Simulation summary

With revPBE, we obtain for LiN3 (lithium azide) in C2/m, monoclinic a calculated bandgap energy of 3.9 eV.